Computed values

| formula | system | theory | remark | result |
|---|---|---|---|---|
| unsupported 6-cation-layer (001) slab cleaved from ferroelectric o-Hf0.5Zr0.5O2 (Pca21) | polar axis c, Hf and Zr in alternate planes, at +1.5% biaxial strain, bare, faces named by its polarization as cut | r²SCAN+rVV10 | not checked against measurements; the film left that phase as it relaxed, and what it became depends on the search | mean cation Bader charge in cation layer 1 (counted from the polarization's positive face) 2.58 e; mean cation Bader charge in cation layer 2 (counted from the polarization's positive face) 2.65 e; mean cation Bader charge in cation layer 3 (counted from the polarization's positive face) 2.66 e; mean cation Bader charge in cation layer 4 (counted from the polarization's positive face) 2.66 e; mean cation Bader charge in cation layer 5 (counted from the polarization's positive face) 2.65 e; mean cation Bader charge in cation layer 6 (counted from the polarization's positive face) 2.58 e |
| unsupported 7-cation-layer (100) slab cleaved from ferroelectric o-HfO2 (Pca21) | polar axis c, bare | r²SCAN+rVV10 | not checked against measurements | mean cation Bader charge in cation layer 1 (counted from the surface, mean of both faces) 2.58 e; mean cation Bader charge in cation layer 2 (counted from the surface, mean of both faces) 2.66 e; mean cation Bader charge in cation layer 3 (counted from the surface, mean of both faces) 2.66 e; mean cation Bader charge in cation layer 4 (counted from the surface, mean of both faces) 2.66 e |
| unsupported 8-cation-layer (100) slab cleaved from ferroelectric o-ZrO2 (Pca21) | polar axis c, in-plane lattice relaxed, with areas as cut, bare | r²SCAN+rVV10 | not checked against measurements; the film left that phase as it relaxed, and what it became depends on the search | mean cation Bader charge in cation layer 1 (counted from the surface, mean of both faces) 2.62 e; mean cation Bader charge in cation layer 2 (counted from the surface, mean of both faces) 2.66 e; mean cation Bader charge in cation layer 3 (counted from the surface, mean of both faces) 2.67 e; mean cation Bader charge in cation layer 4 (counted from the surface, mean of both faces) 2.67 e |